Calculated properties

Co5Si3U in No. 123 by AM05 => net magnetization 0.14 μ_B/atom
corundum-type vanadium trioxide, -1% (11-20) biaxial strain by HSE06 => net magnetization 0.80 μ_B/atom
CdMnSn in P4/nmm by HSE06 (remark: not the ground state) => net magnetization 0.00 μ_B/atom
FeWO4 (iron(II) tungstate) in No. 2 by PBEsol (remark: doubtful: it relaxed to a cell whose proportions differ from the given one's by over 8%) => net magnetization 0.67 μ_B/atom